Relaxed structures from a DFT study of these cases:
- tetrakis(ethylmethylamido)hafnium adsorbed on TiN(111), with a full layer of NH in the places of the next N
- the reaction N-H* + Hf(NEtMe)4 → N-Hf(NEtMe)3* + HNEtMe (Hf(NEtMe)4 = tetrakis(ethylmethylamido)hafnium) on TiN(111), with a full layer of NH in the places of the next N

They can include metastable forms and reference structures, such as a clean host or a free molecule. Learned potentials proposed many of the starting structures, and made any amorphous part.

A slab (C12H51HfN80O19Ti76), relaxed in r2SCAN+rVV10 with the first 76 atoms held:
239
Lattice="13.0203 0 0 -6.5102 11.2759 0 0 0 32.5" pbc="T T F"
O 1.713 0.198 6
O 6.853 0.791 6
O 11.992 1.385 6
O 4.112 1.978 6
O 9.251 2.572 6
O 1.37 3.165 6
O 6.51 3.759 6
O -1.371 4.352 6
O 3.769 4.946 6
O 8.909 5.539 6
O 1.028 6.132 6
O 6.168 6.726 6
O -1.713 7.32 6
O 3.426 7.913 6
O -4.454 8.506 6
O 0.685 9.1 6
O 5.825 9.693 6
O -2.056 10.287 6
O 3.084 10.88 6
Ti 3.426 0.396 6.95
Ti 8.566 0.989 6.95
Ti 0.685 1.583 6.95
Ti 5.825 2.176 6.95
Ti 10.964 2.77 6.95
Ti 3.084 3.363 6.95
Ti 8.223 3.956 6.95
Ti 0.343 4.55 6.95
Ti 5.482 5.143 6.95
Ti -2.398 5.737 6.95
Ti 2.741 6.33 6.95
Ti 7.881 6.924 6.95
Ti 0 7.517 6.95
Ti 5.14 8.111 6.95
Ti -2.741 8.704 6.95
Ti 2.398 9.298 6.95
Ti -5.482 9.891 6.95
Ti -0.343 10.485 6.95
Ti 4.797 11.078 6.95
N 0 0 8.17
N 5.14 0.594 8.17
N 10.279 1.187 8.17
N 2.398 1.78 8.17
N 7.538 2.374 8.17
N -0.343 2.967 8.17
N 4.797 3.561 8.17
N 9.936 4.154 8.17
N 2.056 4.748 8.17
N 7.195 5.341 8.17
N -0.685 5.935 8.17
N 4.454 6.528 8.17
N -3.426 7.122 8.17
N 1.713 7.715 8.17
N 6.853 8.309 8.17
N -1.028 8.902 8.17
N 4.112 9.496 8.17
N -3.769 10.089 8.17
N 1.371 10.682 8.17
Ti 1.713 0.198 9.389
Ti 6.853 0.791 9.389
Ti 11.992 1.385 9.389
Ti 4.112 1.978 9.389
Ti 9.251 2.572 9.389
Ti 1.37 3.165 9.389
Ti 6.51 3.759 9.389
Ti -1.371 4.352 9.389
Ti 3.769 4.946 9.389
Ti 8.909 5.539 9.389
Ti 1.028 6.132 9.389
Ti 6.168 6.726 9.389
Ti -1.713 7.32 9.389
Ti 3.426 7.913 9.389
Ti -4.454 8.506 9.389
Ti 0.685 9.1 9.389
Ti 5.825 9.693 9.389
Ti -2.056 10.287 9.389
Ti 3.084 10.88 9.389
N 3.426 0.395 10.611
N 8.566 0.989 10.61
N 0.685 1.581 10.609
N 5.825 2.175 10.61
N 10.965 2.77 10.61
N 3.083 3.363 10.609
N 8.223 3.956 10.608
N 0.343 4.549 10.61
N 5.483 5.143 10.61
N -2.398 5.737 10.612
N 2.74 6.329 10.608
N 7.881 6.923 10.61
N -0.001 7.517 10.61
N 5.14 8.11 10.61
N -2.741 8.703 10.61
N 2.398 9.297 10.611
N -5.482 9.89 10.611
N -0.343 10.483 10.61
N 4.797 11.078 10.607
Ti 0.001 -0.001 11.831
Ti 5.14 0.594 11.834
Ti 10.28 1.186 11.831
Ti 2.398 1.778 11.829
Ti 7.539 2.372 11.833
Ti -0.341 2.967 11.83
Ti 4.796 3.558 11.827
Ti 9.936 4.151 11.83
Ti 2.056 4.747 11.837
Ti 7.197 5.339 11.833
Ti -0.683 5.933 11.834
Ti 4.455 6.527 11.829
Ti -3.427 7.12 11.835
Ti 1.715 7.713 11.832
Ti 6.853 8.307 11.834
Ti -1.028 8.902 11.835
Ti 4.113 9.496 11.829
Ti -3.767 10.087 11.835
Ti 1.371 10.683 11.83
N 1.713 0.197 13.048
N 11.993 1.383 13.048
N 4.112 1.979 13.047
N 9.251 2.571 13.05
N 6.51 3.758 13.048
N -1.368 4.35 13.048
N 3.768 4.945 13.049
N 3.427 7.912 13.048
N 0.685 9.1 13.05
N 5.825 9.694 13.05
N 3.085 10.881 13.048
N 6.854 0.791 13.052
N 1.368 3.165 13.052
N 8.907 5.538 13.052
N 1.027 6.13 13.056
N 6.168 6.726 13.05
N -1.714 7.321 13.053
N -4.452 8.505 13.057
N -2.055 10.283 13.055
Ti 3.428 0.394 14.274
Ti 8.568 0.991 14.281
Ti 0.689 1.581 14.28
Ti 5.829 2.18 14.279
Ti 10.967 2.765 14.275
Ti 3.087 3.357 14.279
Ti 8.229 3.956 14.289
Ti 0.342 4.548 14.298
Ti 5.476 5.144 14.273
Ti -2.401 5.737 14.273
Ti 2.738 6.328 14.286
Ti 7.88 6.924 14.294
Ti 0.001 7.509 14.285
Ti 5.136 8.109 14.28
Ti -2.741 8.701 14.303
Ti 2.399 9.3 14.273
Ti -5.482 9.891 14.281
Ti -0.341 10.489 14.29
Ti 4.799 11.075 14.285
N 9.942 4.152 15.348
N 7.191 5.339 15.347
N 1.717 7.72 15.346
N 5.139 0.597 15.352
N 10.281 1.185 15.354
N 2.401 1.779 15.354
N 7.539 2.376 15.357
N -0.345 2.964 15.355
N 4.798 3.56 15.354
N 2.058 4.744 15.357
N -0.692 5.931 15.356
N 4.453 6.526 15.355
N -3.426 7.119 15.366
N 6.849 8.309 15.351
N -1.022 8.899 15.354
N 4.111 9.495 15.354
N -3.769 10.091 15.357
N 1.373 10.681 15.355
N -6.508 11.273 15.356
H 0.004 0.001 16.371
H 5.09 0.655 16.363
H 10.283 1.191 16.369
H 2.396 1.779 16.369
H 7.537 2.37 16.372
H -0.355 2.93 16.369
H 4.794 3.565 16.368
H 10.007 4.145 16.359
H 2.082 4.712 16.371
H 7.123 5.303 16.357
H -0.791 5.939 16.367
H 4.452 6.524 16.37
H -3.437 7.063 16.383
H 1.746 7.755 16.358
H 6.837 8.352 16.363
H -0.956 8.895 16.364
H 4.107 9.496 16.369
H -3.772 10.126 16.371
H 1.413 10.683 16.369
H 0.935 6.218 17.584
H 8.572 4.749 17.684
H 7.317 6.816 17.71
H -0.401 10.767 17.725
H 0.164 7.725 18.01
H -1.966 8.931 18.013
H -0.202 4.176 18.086
H -4.582 8.985 18.118
C 0.517 6.778 18.434
C 8.829 4.974 18.728
C 7.673 7.063 18.723
H 6.769 9.021 18.697
H -2.695 10.36 18.711
C -0.54 10.385 18.739
H 9.776 4.462 18.941
C 7.751 8.571 18.86
C -1.869 9.641 18.855
N -0.618 6.049 18.984
N 8.939 6.403 18.969
H 2.462 7.586 18.961
H 0.297 9.723 18.975
C -0.346 4.627 19.081
H 8.062 4.511 19.369
H 6.909 6.666 19.415
C 1.625 7.071 19.443
H -0.503 11.232 19.426
H -1.171 4.102 19.571
H 0.555 4.41 19.672
Hf -2.292 6.909 19.827
H 2.014 6.153 19.888
H -4.917 8.865 19.852
N -2.049 8.903 20.093
H 1.251 7.707 20.249
H -2.905 10.5 21.177
C -2.112 9.741 21.269
H -1.172 10.276 21.459
H 8.549 5.594 21.584
N -2.458 6.086 21.672
H -0.37 6.15 21.888
H -2.329 9.131 22.147
C 9.352 5.619 22.327
C -1.259 5.879 22.466
H 9.496 4.583 22.676
H -1.152 4.825 22.762
H -4.299 7.509 23.168
H -1.245 6.482 23.384
C 8.909 6.487 23.502
H 7.991 6.096 23.945
H -3.354 6.519 24.287

A slab (C12H51HfN80O19Ti76), relaxed in r2SCAN+rVV10 with the first 76 atoms held:
239
Lattice="13.0203 0 0 -6.5102 11.2759 0 0 0 32.5" pbc="T T F"
O 1.713 0.198 6
O 6.853 0.791 6
O 11.992 1.385 6
O 4.112 1.978 6
O 9.251 2.572 6
O 1.37 3.165 6
O 6.51 3.759 6
O -1.371 4.352 6
O 3.769 4.946 6
O 8.909 5.539 6
O 1.028 6.132 6
O 6.168 6.726 6
O -1.713 7.32 6
O 3.426 7.913 6
O -4.454 8.506 6
O 0.685 9.1 6
O 5.825 9.693 6
O -2.056 10.287 6
O 3.084 10.88 6
Ti 3.426 0.396 6.95
Ti 8.566 0.989 6.95
Ti 0.685 1.583 6.95
Ti 5.825 2.176 6.95
Ti 10.964 2.77 6.95
Ti 3.084 3.363 6.95
Ti 8.223 3.956 6.95
Ti 0.343 4.55 6.95
Ti 5.482 5.143 6.95
Ti -2.398 5.737 6.95
Ti 2.741 6.33 6.95
Ti 7.881 6.924 6.95
Ti 0 7.517 6.95
Ti 5.14 8.111 6.95
Ti -2.741 8.704 6.95
Ti 2.398 9.298 6.95
Ti -5.482 9.891 6.95
Ti -0.343 10.485 6.95
Ti 4.797 11.078 6.95
N 0 0 8.17
N 5.14 0.594 8.17
N 10.279 1.187 8.17
N 2.398 1.78 8.17
N 7.538 2.374 8.17
N -0.343 2.967 8.17
N 4.797 3.561 8.17
N 9.936 4.154 8.17
N 2.056 4.748 8.17
N 7.195 5.341 8.17
N -0.685 5.935 8.17
N 4.454 6.528 8.17
N -3.426 7.122 8.17
N 1.713 7.715 8.17
N 6.853 8.309 8.17
N -1.028 8.902 8.17
N 4.112 9.496 8.17
N -3.769 10.089 8.17
N 1.371 10.682 8.17
Ti 1.713 0.198 9.389
Ti 6.853 0.791 9.389
Ti 11.992 1.385 9.389
Ti 4.112 1.978 9.389
Ti 9.251 2.572 9.389
Ti 1.37 3.165 9.389
Ti 6.51 3.759 9.389
Ti -1.371 4.352 9.389
Ti 3.769 4.946 9.389
Ti 8.909 5.539 9.389
Ti 1.028 6.132 9.389
Ti 6.168 6.726 9.389
Ti -1.713 7.32 9.389
Ti 3.426 7.913 9.389
Ti -4.454 8.506 9.389
Ti 0.685 9.1 9.389
Ti 5.825 9.693 9.389
Ti -2.056 10.287 9.389
Ti 3.084 10.88 9.389
N 3.427 0.395 10.61
N 8.566 0.988 10.609
N 0.685 1.581 10.609
N 5.825 2.175 10.61
N 10.964 2.769 10.609
N 3.084 3.362 10.61
N 8.223 3.955 10.609
N 0.342 4.55 10.609
N 5.482 5.143 10.61
N -2.398 5.736 10.608
N 2.742 6.331 10.61
N 7.881 6.923 10.61
N 0.001 7.517 10.61
N 5.139 8.11 10.61
N -2.74 8.705 10.609
N 2.398 9.296 10.61
N -5.482 9.892 10.609
N -0.343 10.484 10.611
N 4.798 11.077 10.61
Ti 5.14 0.59 11.831
Ti 10.279 1.185 11.828
Ti 2.397 1.777 11.83
Ti 7.538 2.373 11.835
Ti -0.342 2.965 11.83
Ti 4.8 3.56 11.832
Ti 9.938 4.154 11.828
Ti 2.056 4.749 11.829
Ti 7.197 5.34 11.833
Ti -0.687 5.936 11.831
Ti 4.454 6.526 11.836
Ti -3.423 7.121 11.829
Ti 1.715 7.713 11.836
Ti 6.854 8.309 11.826
Ti -1.026 8.9 11.832
Ti 4.111 9.495 11.834
Ti -3.768 10.087 11.835
Ti 1.371 10.68 11.833
Ti -6.508 11.274 11.835
N 11.994 1.385 13.05
N 4.112 1.974 13.048
N 9.252 2.572 13.047
N 1.368 3.163 13.045
N -1.373 4.353 13.046
N 8.91 5.537 13.048
N 6.168 6.726 13.049
N -4.454 8.507 13.048
N 5.826 9.691 13.049
N 1.714 0.2 13.057
N 6.851 0.789 13.052
N 6.511 3.757 13.055
N 3.77 4.947 13.051
N 1.029 6.133 13.051
N -1.713 7.319 13.051
N 3.426 7.911 13.056
N 0.685 9.099 13.054
N -2.056 10.288 13.052
N 3.084 10.878 13.05
Ti 3.422 0.399 14.295
Ti 8.569 0.981 14.275
Ti 0.688 1.584 14.296
Ti 5.828 2.173 14.287
Ti 10.962 2.768 14.276
Ti 3.084 3.366 14.264
Ti 8.223 3.955 14.286
Ti 0.34 4.552 14.273
Ti 5.485 5.133 14.29
Ti -2.401 5.735 14.283
Ti 2.744 6.329 14.294
Ti 7.882 6.93 14.272
Ti -0.001 7.516 14.285
Ti 5.143 8.112 14.284
Ti -2.738 8.701 14.278
Ti 2.401 9.293 14.289
Ti -5.482 9.892 14.282
Ti -0.343 10.485 14.287
Ti 4.796 11.08 14.277
N 7.543 2.37 15.349
N -0.345 2.971 15.344
N 2.053 4.742 15.346
N 7.2 5.348 15.345
N 13.017 -0.001 15.356
N 5.138 0.595 15.362
N 10.279 1.186 15.353
N 2.4 1.789 15.357
N 4.791 3.556 15.351
N 9.937 4.152 15.357
N -0.685 5.93 15.355
N 4.46 6.523 15.354
N -3.429 7.121 15.354
N 1.713 7.712 15.361
N 6.854 8.308 15.357
N -1.029 8.901 15.359
N 4.115 9.496 15.355
N -3.768 10.084 15.351
N 1.372 10.682 15.358
H 5.105 0.599 16.376
H 10.286 1.189 16.367
H 2.434 1.908 16.366
H 7.597 2.319 16.361
H -0.383 3.008 16.355
H 4.749 3.473 16.363
H 9.935 4.154 16.372
H 2.018 4.704 16.358
H 7.229 5.412 16.356
H -0.693 5.931 16.37
H 4.51 6.522 16.366
H -3.428 7.119 16.369
H 1.681 7.709 16.375
H 6.858 8.313 16.372
H -1.034 8.922 16.373
H 4.131 9.53 16.369
H -3.754 10.03 16.364
H 1.377 10.678 16.373
H 6.496 11.244 16.37
H 6.676 3.82 17.475
H 2.313 0.287 17.672
H 0.454 1.688 17.694
H 3.598 7.724 17.822
H 3.222 5.297 17.905
H 6.357 1.432 18.001
H 0.628 4.156 18.003
H 5.462 4.945 18.028
C 6.156 4.171 18.377
H 1.811 6.157 18.505
H -0.913 3.537 18.611
C 2.556 0.627 18.688
C 0.696 2.105 18.685
C 2.861 5.911 18.746
H 3.641 0.522 18.806
C 0.169 3.525 18.769
H 7.715 5.61 18.831
C 3.669 7.207 18.783
N 2.124 1.999 18.908
C 6.154 1.838 19.006
N 5.394 3.073 18.954
H 4.723 7.005 18.995
C 7.159 4.812 19.333
H 0.155 1.472 19.412
H -4.43 11.202 19.394
H 7.121 1.965 19.512
H 3.293 7.886 19.55
H 5.613 1.071 19.57
H 0.376 3.977 19.741
H 7.887 4.086 19.702
Hf 3.539 3.192 19.812
N 2.924 5.118 19.963
H 6.644 5.245 20.194
H 1.364 6.159 20.937
C 2.387 5.795 21.125
H 1.403 1.127 21.332
H 2.989 6.66 21.429
H 5.812 3.081 21.635
N 3.774 2.543 21.734
H 1.036 2.799 21.766
H 2.353 5.108 21.972
C 1.425 1.85 22.148
C 5.088 2.677 22.346
H 5.47 1.707 22.7
C 2.828 2.014 22.698
H 0.749 1.505 22.933
H 3.185 1.042 23.078
H 5.059 3.35 23.215
H 2.797 2.68 23.577

A slab (C12H51HfN80O19Ti76), relaxed in r2SCAN+rVV10 with the first 76 atoms held:
239
Lattice="13.0203 0 0 -6.5102 11.2759 0 0 0 32.5" pbc="T T F"
O 1.713 0.198 6
O 6.853 0.791 6
O 11.992 1.385 6
O 4.112 1.978 6
O 9.251 2.572 6
O 1.37 3.165 6
O 6.51 3.759 6
O -1.371 4.352 6
O 3.769 4.946 6
O 8.909 5.539 6
O 1.028 6.132 6
O 6.168 6.726 6
O -1.713 7.32 6
O 3.426 7.913 6
O -4.454 8.506 6
O 0.685 9.1 6
O 5.825 9.693 6
O -2.056 10.287 6
O 3.084 10.88 6
Ti 3.426 0.396 6.95
Ti 8.566 0.989 6.95
Ti 0.685 1.583 6.95
Ti 5.825 2.176 6.95
Ti 10.964 2.77 6.95
Ti 3.084 3.363 6.95
Ti 8.223 3.956 6.95
Ti 0.343 4.55 6.95
Ti 5.482 5.143 6.95
Ti -2.398 5.737 6.95
Ti 2.741 6.33 6.95
Ti 7.881 6.924 6.95
Ti 0 7.517 6.95
Ti 5.14 8.111 6.95
Ti -2.741 8.704 6.95
Ti 2.398 9.298 6.95
Ti -5.482 9.891 6.95
Ti -0.343 10.485 6.95
Ti 4.797 11.078 6.95
N 0 0 8.17
N 5.14 0.594 8.17
N 10.279 1.187 8.17
N 2.398 1.78 8.17
N 7.538 2.374 8.17
N -0.343 2.967 8.17
N 4.797 3.561 8.17
N 9.936 4.154 8.17
N 2.056 4.748 8.17
N 7.195 5.341 8.17
N -0.685 5.935 8.17
N 4.454 6.528 8.17
N -3.426 7.122 8.17
N 1.713 7.715 8.17
N 6.853 8.309 8.17
N -1.028 8.902 8.17
N 4.112 9.496 8.17
N -3.769 10.089 8.17
N 1.371 10.682 8.17
Ti 1.713 0.198 9.389
Ti 6.853 0.791 9.389
Ti 11.992 1.385 9.389
Ti 4.112 1.978 9.389
Ti 9.251 2.572 9.389
Ti 1.37 3.165 9.389
Ti 6.51 3.759 9.389
Ti -1.371 4.352 9.389
Ti 3.769 4.946 9.389
Ti 8.909 5.539 9.389
Ti 1.028 6.132 9.389
Ti 6.168 6.726 9.389
Ti -1.713 7.32 9.389
Ti 3.426 7.913 9.389
Ti -4.454 8.506 9.389
Ti 0.685 9.1 9.389
Ti 5.825 9.693 9.389
Ti -2.056 10.287 9.389
Ti 3.084 10.88 9.389
N 3.426 0.395 10.61
N 8.567 0.989 10.61
N 0.686 1.581 10.61
N 5.826 2.176 10.61
N 10.964 2.769 10.609
N 3.084 3.362 10.61
N 8.223 3.955 10.61
N 0.343 4.549 10.609
N 5.482 5.143 10.611
N -2.398 5.735 10.608
N 2.741 6.329 10.61
N 7.88 6.923 10.609
N 0 7.516 10.609
N 5.14 8.11 10.611
N -2.741 8.704 10.609
N 2.399 9.297 10.61
N -5.482 9.891 10.61
N -0.342 10.485 10.609
N 4.798 11.077 10.61
Ti 5.14 0.592 11.832
Ti 10.28 1.184 11.83
Ti 2.4 1.779 11.83
Ti 7.54 2.373 11.833
Ti -0.342 2.965 11.831
Ti 4.797 3.559 11.834
Ti 9.936 4.153 11.833
Ti 2.057 4.745 11.835
Ti 7.197 5.338 11.831
Ti -0.684 5.932 11.828
Ti 4.453 6.527 11.833
Ti -3.425 7.121 11.828
Ti 1.713 7.713 11.831
Ti 6.853 8.31 11.833
Ti -1.025 8.902 11.828
Ti 4.114 9.494 11.834
Ti -3.769 10.087 11.833
Ti 1.371 10.684 11.829
Ti -6.509 11.274 11.836
N -1.369 4.35 13.048
N 8.908 5.536 13.049
N 6.165 6.726 13.048
N -1.712 7.319 13.044
N -4.454 8.508 13.05
N 0.684 9.1 13.047
N -2.055 10.287 13.049
N 3.084 10.882 13.049
N 1.714 0.196 13.052
N 6.854 0.79 13.051
N 11.992 1.384 13.051
N 4.112 1.977 13.05
N 9.25 2.572 13.053
N 1.371 3.163 13.051
N 6.512 3.759 13.053
N 3.768 4.947 13.054
N 1.028 6.131 13.052
N 3.427 7.91 13.052
N 5.826 9.691 13.057
Ti 3.427 0.397 14.281
Ti 8.568 0.986 14.285
Ti 0.689 1.585 14.28
Ti 5.828 2.172 14.278
Ti 10.966 2.765 14.28
Ti 3.085 3.362 14.285
Ti 8.221 3.958 14.298
Ti 0.339 4.549 14.283
Ti 5.48 5.144 14.285
Ti -2.399 5.732 14.272
Ti 2.743 6.33 14.294
Ti 7.888 6.922 14.268
Ti -0.004 7.513 14.279
Ti 5.14 8.11 14.295
Ti -2.74 8.707 14.278
Ti 2.395 9.297 14.271
Ti -5.483 9.887 14.296
Ti -0.342 10.483 14.283
Ti 4.8 11.079 14.283
N 7.194 5.347 15.349
N -3.422 7.12 15.337
N 1.709 7.718 15.342
N 4.106 9.495 15.346
N 0 0.003 15.356
N 5.141 0.592 15.354
N 10.28 1.185 15.359
N 2.399 1.78 15.358
N 7.538 2.372 15.359
N -0.343 2.967 15.357
N 4.8 3.557 15.351
N 9.938 4.154 15.356
N 2.054 4.745 15.354
N -0.689 5.934 15.356
N 4.457 6.527 15.367
N 6.855 8.301 15.359
N -1.029 8.899 15.355
N -3.767 10.088 15.357
N 1.372 10.678 15.356
H -3.353 7.111 16.347
H 0.017 0.024 16.37
H 5.143 0.594 16.369
H 10.278 1.191 16.374
H 2.401 1.783 16.373
H 7.537 2.367 16.373
H -0.344 2.952 16.372
H 4.829 3.529 16.364
H 9.959 4.14 16.37
H 2.021 4.717 16.368
H 7.15 5.446 16.357
H -0.709 5.929 16.37
H 4.451 6.537 16.385
H 1.677 7.765 16.353
H 6.907 8.185 16.366
H -1.035 8.901 16.369
H 4.074 9.53 16.357
H -3.756 10.11 16.372
H 1.372 10.674 16.37
H 8.843 5.766 17.607
H 2.238 6.418 17.735
H -4.221 8.259 17.674
H 5.706 9.434 17.738
H 3.774 4.57 17.785
H 2.981 8.796 17.951
H 6.896 4.303 18.06
H 4.569 10.611 18.404
C 8.407 5.757 18.62
H 1.355 8.55 18.591
C 5.501 10.063 18.616
H 8.366 3.607 18.732
C 2.606 6.804 18.7
C -4.597 8.126 18.699
C 2.41 8.307 18.743
H 6.314 10.804 18.658
C 7.671 4.446 18.818
C 4.032 4.921 18.796
N 7.587 6.937 18.829
N 3.979 6.371 18.894
H 5.029 4.54 19.033
H -5.145 9.034 18.962
H 9.267 5.792 19.313
H -3.722 8.069 19.366
H 3.33 4.449 19.501
H 1.968 6.333 19.469
Hf 5.689 7.271 19.598
H 2.728 8.728 19.698
H 7.209 4.4 19.809
N 5.394 9.263 19.82
H 0.094 0.319 20.768
H 4.238 10.702 20.814
C 5.097 10.038 21.011
N 5.768 6.566 21.496
C 6.274 10.87 21.514
H 3.736 6.167 21.646
H 4.917 3.948 21.652
H 7.784 7.112 21.694
H 4.787 9.346 21.799
H 7.118 10.22 21.754
C 4.645 6.014 22.237
C 6.998 6.613 22.266
H 12.51 0.149 22.414
H 7.375 5.616 22.531
C 4.777 4.529 22.566
H 3.876 4.168 23.067
H 5.623 4.333 23.227
H 4.509 6.577 23.176
H 6.859 7.172 23.204

A slab (C12H51HfN80O19Ti76), relaxed in r2SCAN+rVV10 with the first 76 atoms held:
239
Lattice="13.0203 0 0 -6.5102 11.2759 0 0 0 32.5" pbc="T T F"
O 1.713 0.198 6
O 6.853 0.791 6
O 11.992 1.385 6
O 4.112 1.978 6
O 9.251 2.572 6
O 1.37 3.165 6
O 6.51 3.759 6
O -1.371 4.352 6
O 3.769 4.946 6
O 8.909 5.539 6
O 1.028 6.132 6
O 6.168 6.726 6
O -1.713 7.32 6
O 3.426 7.913 6
O -4.454 8.506 6
O 0.685 9.1 6
O 5.825 9.693 6
O -2.056 10.287 6
O 3.084 10.88 6
Ti 3.426 0.396 6.95
Ti 8.566 0.989 6.95
Ti 0.685 1.583 6.95
Ti 5.825 2.176 6.95
Ti 10.964 2.77 6.95
Ti 3.084 3.363 6.95
Ti 8.223 3.956 6.95
Ti 0.343 4.55 6.95
Ti 5.482 5.143 6.95
Ti -2.398 5.737 6.95
Ti 2.741 6.33 6.95
Ti 7.881 6.924 6.95
Ti 0 7.517 6.95
Ti 5.14 8.111 6.95
Ti -2.741 8.704 6.95
Ti 2.398 9.298 6.95
Ti -5.482 9.891 6.95
Ti -0.343 10.485 6.95
Ti 4.797 11.078 6.95
N 0 0 8.17
N 5.14 0.594 8.17
N 10.279 1.187 8.17
N 2.398 1.78 8.17
N 7.538 2.374 8.17
N -0.343 2.967 8.17
N 4.797 3.561 8.17
N 9.936 4.154 8.17
N 2.056 4.748 8.17
N 7.195 5.341 8.17
N -0.685 5.935 8.17
N 4.454 6.528 8.17
N -3.426 7.122 8.17
N 1.713 7.715 8.17
N 6.853 8.309 8.17
N -1.028 8.902 8.17
N 4.112 9.496 8.17
N -3.769 10.089 8.17
N 1.371 10.682 8.17
Ti 1.713 0.198 9.389
Ti 6.853 0.791 9.389
Ti 11.992 1.385 9.389
Ti 4.112 1.978 9.389
Ti 9.251 2.572 9.389
Ti 1.37 3.165 9.389
Ti 6.51 3.759 9.389
Ti -1.371 4.352 9.389
Ti 3.769 4.946 9.389
Ti 8.909 5.539 9.389
Ti 1.028 6.132 9.389
Ti 6.168 6.726 9.389
Ti -1.713 7.32 9.389
Ti 3.426 7.913 9.389
Ti -4.454 8.506 9.389
Ti 0.685 9.1 9.389
Ti 5.825 9.693 9.389
Ti -2.056 10.287 9.389
Ti 3.084 10.88 9.389
N 3.426 0.396 10.612
N 8.566 0.989 10.611
N 0.686 1.581 10.61
N 5.825 2.175 10.611
N 10.964 2.769 10.611
N 3.084 3.363 10.611
N 8.224 3.956 10.609
N 0.343 4.548 10.61
N 5.483 5.142 10.609
N -2.399 5.737 10.61
N 2.74 6.329 10.608
N 7.881 6.924 10.609
N -0.001 7.517 10.609
N 5.14 8.11 10.609
N -2.741 8.703 10.609
N 2.398 9.297 10.611
N -5.482 9.891 10.61
N -0.342 10.484 10.609
N 4.797 11.078 10.608
Ti 5.14 0.593 11.836
Ti 10.28 1.186 11.832
Ti 2.398 1.779 11.836
Ti 7.541 2.372 11.832
Ti -0.343 2.966 11.828
Ti 4.796 3.558 11.833
Ti 9.938 4.153 11.833
Ti 2.058 4.745 11.835
Ti 7.198 5.342 11.827
Ti -0.684 5.933 11.83
Ti 4.452 6.527 11.83
Ti -3.426 7.119 11.835
Ti 1.713 7.714 11.829
Ti 6.853 8.308 11.831
Ti -1.028 8.9 11.83
Ti 4.112 9.495 11.829
Ti -3.768 10.088 11.832
Ti 1.371 10.683 11.834
Ti -6.509 11.274 11.833
N 11.993 1.385 13.049
N 6.512 3.757 13.045
N -1.37 4.351 13.048
N 1.027 6.132 13.05
N 6.17 6.726 13.045
N 3.424 7.912 13.047
N 0.685 9.097 13.048
N 5.826 9.693 13.049
N 1.714 0.197 13.052
N 6.855 0.793 13.055
N 4.113 1.98 13.057
N 9.25 2.569 13.052
N 1.373 3.164 13.053
N 3.766 4.943 13.053
N 8.907 5.539 13.053
N -1.712 7.319 13.05
N -4.455 8.507 13.052
N -2.057 10.285 13.051
N 3.083 10.881 13.051
Ti 3.426 0.395 14.284
Ti 8.564 0.989 14.295
Ti 0.683 1.582 14.283
Ti 5.831 2.172 14.29
Ti 10.964 2.766 14.279
Ti 3.092 3.362 14.305
Ti 8.225 3.96 14.284
Ti 0.339 4.545 14.275
Ti 5.478 5.147 14.265
Ti -2.398 5.738 14.283
Ti 2.74 6.328 14.285
Ti 7.881 6.924 14.29
Ti -0.001 7.514 14.283
Ti 5.142 8.112 14.274
Ti -2.739 8.707 14.28
Ti 2.401 9.291 14.279
Ti -5.481 9.892 14.285
Ti -0.342 10.481 14.278
Ti 4.796 11.073 14.279
N 7.186 5.34 15.349
N 4.456 6.528 15.341
N 1.37 10.673 15.347
N 5.142 0.589 15.355
N 10.28 1.184 15.354
N 2.396 1.779 15.36
N 7.537 2.379 15.36
N -0.345 2.966 15.356
N 4.806 3.563 15.354
N 9.937 4.153 15.353
N 2.05 4.748 15.356
N -0.686 5.932 15.356
N -3.423 7.124 15.351
N 1.715 7.713 15.358
N 6.852 8.306 15.358
N -1.027 8.901 15.356
N 4.113 9.492 15.353
N -3.768 10.088 15.358
N 6.509 11.274 15.355
H 13.012 0 16.37
H 5.138 0.57 16.369
H 10.324 1.174 16.367
H 2.364 1.771 16.374
H 7.585 2.458 16.372
H -0.348 2.969 16.371
H 4.941 3.601 16.36
H 9.971 4.138 16.367
H 1.987 4.751 16.368
H 7.106 5.349 16.36
H -0.687 5.927 16.371
H 4.462 6.562 16.353
H -3.399 7.143 16.364
H 1.71 7.714 16.372
H 6.835 8.32 16.373
H -1.029 8.901 16.37
H 4.114 9.49 16.368
H -3.771 10.085 16.372
H 1.348 10.632 16.359
H 3.699 4.799 17.532
H 8.604 0.734 17.666
H 8.619 5.212 17.75
H 4.159 2.224 17.778
H 6.903 0.985 17.96
H 10.109 2.553 18.043
H 8.197 6.904 18.015
H 5.448 6.477 18.276
C 7.885 1.021 18.447
C 8.603 6.005 18.506
C 4.022 4.873 18.582
H 3.788 7.018 18.59
C 4.445 2.509 18.802
H -3.367 6.214 18.762
N 8.162 2.385 18.872
N 5.004 3.849 18.88
C 4.542 6.272 18.854
C 9.591 2.626 19.013
H 5.173 1.761 19.151
H 3.119 4.696 19.192
H 1.222 10.267 19.201
H 3.557 2.404 19.444
H 9.78 3.629 19.408
C 7.923 -0.001 19.581
Hf 6.888 3.8 19.647
H 10.076 1.916 19.698
N 7.803 5.617 19.651
H 4.792 6.401 19.911
H 2.385 11.265 20.076
H 7.465 7.606 20.222
H 7.166 0.234 20.334
C 7.74 6.641 20.679
H -3.15 7.082 20.832
H 6.933 6.383 21.372
C 9.033 6.803 21.473
H 4.491 3.436 21.607
N 6.564 3.355 21.605
H 8.6 2.872 21.802
H 9.285 5.865 21.974
H -4.094 7.58 22.233
C 5.306 3.346 22.331
C 7.691 2.918 22.409
H 7.526 1.911 22.823
H 5.176 2.373 22.835
H 5.226 5.439 22.879
H 7.902 3.591 23.251
C 5.17 4.462 23.365
H 4.212 4.393 23.884
H 5.959 4.413 24.117
